| Formula | Symmetry | System | Theory | Result |
|---|---|---|---|---|
| B6TeO12 | R-3, No. 148 | - | HSE06 | net magnetic moment 0.00 μB/atom |
| Ti4SiN3 | P63/mmc, No. 194 | - | r2SCAN | resistivity at 300 K of a square wire 8 nm wide in r2SCAN, with any correction for spin-orbit coupling 47.7 μΩ cm; Drude lifetime of the electrons at 300 K in r2SCAN, with any correction for spin-orbit coupling 7.1 fs; phonon-limited resistivity at 77 K by Ziman's formula in r2SCAN, with any correction for spin-orbit coupling 2.96 μΩ cm; plasma energy in r2SCAN, with any correction for spin-orbit coupling 4.33 eV; rise of the phonon-limited resistivity with temperature at 300 K 0.439 % per K; ratio of the highest to the lowest resistivity by direction in r2SCAN, with any correction for spin-orbit coupling 1.11 |
| HfGeTe | P4/nmm | - | Meep, on r²SCAN | wire-grid extinction ratio at 365 nm 28.4 dB; wire-grid transmittance at 365 nm 66 % |
| Cu2NiTiO4 | C2/m | - | HSE06, on the structure from r²SCAN+U | electronic permittivity 5.86 |
| TiTaRe2 intermetallic | P4/mmm, No. 123 | (311) slab | r2SCAN | surface energy 3.47 J/m2 |
| ruthenium boride RuB | P-6m2, No. 187 | - | PBEsol | resistivity at 300 K of a square wire 8 nm wide, with spin-orbit coupling 10.8 μΩ cm |
| rubidium bismuth oxide RbBiO2 | Pbcm, No. 57 | - | DD-RSH-CAM with spin-orbit coupling | calculated excess of the least direct gap over the band gap by DD-RSH-CAM 0.10 eV |
| BC2P | Pna21, No. 33 | - | an optimally tuned hybrid (PBE-based) | calculated excess of the least direct gap over the band gap, by the optimally tuned hybrid 0.45 eV; tuned share of exact exchange at short range 23.8 %; spread of the Wannier function that it's tuned on 1.78 Å² |
| cerium palladium oxide CePd6O8 | Fm-3m, No. 225 | temperature: 300 | r2SCAN | lattice thermal conductivity in its best direction at 300 K by the Boltzmann equation in r2SCAN 34.15 W/(m K); mean lattice thermal conductivity with one isotope of each element at 300 K by the Boltzmann equation in r2SCAN 38.51 W/(m K); share of the heat-carrying phonons' scattering that is by four-phonon collisions at 300 K by the Boltzmann equation in r2SCAN 5.6 %; free path beyond which half of the heat is carried at 300 K by the Boltzmann equation in r2SCAN 185.3 nm; lattice thermal conductivity along a at 300 K by the Boltzmann equation in r2SCAN 34.15 W/(m K); lattice thermal conductivity along b at 300 K by the Boltzmann equation in r2SCAN 34.15 W/(m K) |
| magnesium palladium zinc germanide Mg2PdZnGe2 | P-4m2, No. 115 | - | r2SCAN | net magnetic moment 0.00 μB/atom |
| ordered Cd0.4Zn0.6In0.4Ga0.6AsS | Pmm2, No. 25 | - | r2SCAN | density 4.96 g/cm³; cohesive energy 3.07 eV/atom |
| Ag3In8Ga intermetallic | C2, No. 5 | - | PBEsol | net magnetic moment 0.00 μB/atom |